[r²SCAN] Pd₂SrGe in Pmmn: quadrupole coupling size (Pd) = 184 MHz, highest NQR line (Pd) = 55.2 MHz, field gradient Vzz (Ge) = 6.52 ×10²¹ V/m², field gradient's asymmetry (Ge) = 0.30, quadrupole coupling size (Ge) = 30.9 MHz, highest NQR line (Ge) = 5.11 MHz
[r²SCAN] Sn₆NiCo in C2/m: quadrupole coupling size (Ni) = 5.39 MHz, highest NQR line (Ni) = 2.70 MHz
[r²SCAN] CaPtZn in P-62m: quadrupole coupling size (Zn) = 5.94 MHz, highest NQR line (Zn) = 1.60 MHz
[r2SCAN+rVV10] InNaCs₂Br₄ in P2/m: quadrupole coupling size (In) = 32.0 MHz, highest NQR line (In) = 5.11 MHz
[r2SCAN+rVV10] LaSrKCl₆ in P3̄1c: quadrupole coupling size (Sr) = 17.7 MHz, highest NQR line (Sr) = 2.95 MHz, field gradient Vzz (La) = 4.81 ×10²¹ V/m², field gradient's asymmetry (La) = 0.00, quadrupole coupling size (La) = 23.9 MHz, highest NQR line (La) = 5.13 MHz
[r²SCAN] tetragonal NiMo₂B₂: quadrupole coupling size (Ni) = 8.08 MHz, highest NQR line (Ni) = 4.04 MHz, field gradient Vzz (B) = -0.36 ×10²¹ V/m², field gradient's asymmetry (B) = 0.24, quadrupole coupling size (B) = 0.350 MHz, highest NQR line (B) = 0.177 MHz
[r²SCAN] CuKF₆ in C2/m: quadrupole coupling size (Cu) = 0.853 MHz, highest NQR line (Cu) = 0.461 MHz
[r²SCAN] Be₃Cs₂S₄ in Ibam: quadrupole coupling size (S) = 5.61 MHz, highest NQR line (S) = 3.10 MHz
[r²SCAN] Zn₃Au₂Sc in P6/mmm: quadrupole coupling size (Zn) = 14.9 MHz, highest NQR line (Zn) = 4.25 MHz
[r2SCAN+rVV10] PtSrH₂Cl₈ in P1̄: quadrupole coupling size (H) = 0.092 MHz, highest NQR line (H) = 0.071 MHz
[r²SCAN] BiBaTeO₆ in P312: quadrupole coupling size (Bi) = 160 MHz, highest NQR line (Bi) = 26.7 MHz, field gradient Vzz (Te) = 2.12 ×10²¹ V/m², field gradient's asymmetry (Te) = 0.00, field gradient Vzz (O) = 10.5 ×10²¹ V/m², field gradient's asymmetry (O) = 0.69
[r2SCAN+rVV10] C₇H₅BrN₂S in P1̄: quadrupole coupling size (Br) = 582 MHz, highest NQR line (Br) = 291 MHz
[r²SCAN] PtLaSr in P4/mmm: quadrupole coupling size (La) = 42.5 MHz, highest NQR line (La) = 9.10 MHz
[r2SCAN+rVV10] AlCsTe₃ in P2₁/c: quadrupole coupling size (Al) = 2.24 MHz, highest NQR line (Al) = 0.598 MHz
[r²SCAN] CuPd₄Sb in Cmmm: quadrupole coupling size (Sb) = 13.9 MHz, highest NQR line (Sb) = 3.73 MHz
[r²SCAN] PdCoZr₆ in I4/mmm: quadrupole coupling size (Pd) = 21.0 MHz, highest NQR line (Pd) = 6.30 MHz
[r²SCAN] RuBi₂LiO₆ in P2₁/c: quadrupole coupling size (Bi) = 93.5 MHz, highest NQR line (Bi) = 15.1 MHz, field gradient Vzz (Ru) = -3.17 ×10²¹ V/m², field gradient's asymmetry (Ru) = 0.57, quadrupole coupling size (Ru) = 35.3 MHz, highest NQR line (Ru) = 10.0 MHz
[r²SCAN] La2FeAl4Ge2 in I4/mmm: quadrupole coupling size (Ge) = 13.7 MHz, highest NQR line (Ge) = 2.27 MHz
[r²SCAN] Cr₂EuB₆ in Immm: quadrupole coupling size (Cr) = 17.6 MHz, highest NQR line (Cr) = 9.36 MHz
[r2SCAN+rVV10] TaRuS4 in Amm2: quadrupole coupling size (Ta) = 1817 MHz, highest NQR line (Ta) = 388 MHz
[r2SCAN+rVV10] CuPrBaTe₃ in Cmcm: quadrupole coupling size (Cu) = 3.80 MHz, highest NQR line (Cu) = 1.99 MHz
[r²SCAN] RuLiK₂F₆ in I4/mmm: quadrupole coupling size (Li) = 0.035 MHz, highest NQR line (Li) = 0.017 MHz, field gradient Vzz (Ru) = -23.6 ×10²¹ V/m², field gradient's asymmetry (Ru) = 0.00, quadrupole coupling size (Ru) = 262 MHz, highest NQR line (Ru) = 78.7 MHz
[r²SCAN] CuSr₂O₂I in R3̄m: quadrupole coupling size (Cu) = 54.3 MHz, highest NQR line (Cu) = 27.1 MHz, field gradient Vzz (O) = 5.39 ×10²¹ V/m², field gradient's asymmetry (O) = 0.00, quadrupole coupling size (O) = 3.34 MHz, highest NQR line (O) = 1.00 MHz
[r²SCAN] Ga₃ZnNi₄Ca₂ in P4̄m2: quadrupole coupling size (Zn) = 5.10 MHz, highest NQR line (Zn) = 1.53 MHz